Computed values

SnGe2C [P-6m2], neutral Ge vacancy defect (next to 1 C), 32-atom host supercell by r2SCAN+D3(BJ) (remark: doubtful: the moment doesn't fit the electron count, so bands are partly filled on this k-mesh) → calculated E_gap (HOMO-LUMO) 0.000 eV
Bi3Te2S [P-3m1], Cd substitutional on Bi (next to 6 Te), 16.7% Cd doping by optB86b-vdW → calculated E_gap (HOMO-LUMO) 0.000 eV
Pb3Sn2S2Se3 [R3m], Bi substitutional on S (next to 6 Pb), 1 out of 8 by DFT (r2SCAN) → calculated E_gap (HOMO-LUMO) 0.000 eV
HfAuAl [F-43m], neutral Hf-on-Al antisite, 48-atom host supercell by DD-RSH-CAM (remark: doubtful) → calculated E_gap (HOMO-LUMO) 0.188 eV